Q: What does DFT-r2SCAN give for Al1 La4 N3 in P63/mmc, hexagonal?
A: The elastic shear modulus is 36 GPa and the E-modulus is 95 GPa.

Q: What does DFT-r2SCAN give for the (111) S1 Sb1 Sc2 surface in Pnma, orthorhombic?
A: The surface energy is 0.93 J/m^2.